1. cubic perovskite potassium niobate, +0.5% [001] uniaxial strain: LDA total energy per atom referenced to zero strain 0.407 meV atom⁻¹, stress along the uniaxial loading direction (positive for tension) 2.093 GPa
2. Eu2O2Se [P-3m1], +1.5% uniaxial strain along [11-20]: PBEsol volume 18 Å³ per atom